Computed values

Ni6MnGe(331) slab (space group Fm-3m); r2SCAN meta-GGA; surface energy σ: 2.19 J m-2
niobium oxide arsenate (NbAsO5) (space group C2/c), (10-2) slab; r²SCAN+rVV10; surface energy σ: 1.03 J m-2
Ge2SiAs3(20-1) slab (space group C2/m); r²SCAN+rVV10; surface energy σ: 0.16 J m-2
W3B2(100) slab (space group P4/mbm); r2SCAN meta-GGA; surface energy σ: 3.29 J m-2
cementite-type triiron boride(001) slab; r2SCAN meta-GGA; surface energy σ: 2.64 J m-2
AlTi4N2(130) slab (space group Cmcm); r2SCAN meta-GGA; surface energy σ: 1.85 J m-2
GaTcRu2(110) slab (space group Fm-3m); r2SCAN meta-GGA; surface energy σ: 2.43 J m-2
cadmium metagermanate (CdGeO3) (space group C2/c), (11-1) slab; r2SCAN meta-GGA; surface energy σ: 0.87 J m-2
lithium aluminum disulfide (LiAlS2) (space group Pna21), (120) slab; r2SCAN meta-GGA; surface energy σ: 0.68 J m-2
Cd2Li2O3(01-15) slab (space group R-3m); r2SCAN meta-GGA; surface energy σ: 0.71 J m-2
HgCs6O2(4-1-31) slab (space group P-31m); r²SCAN+rVV10; surface energy σ: 0.20 J m-2
IrRhTb2(111) slab (space group Fm-3m); r2SCAN meta-GGA; surface energy σ: 1.52 J m-2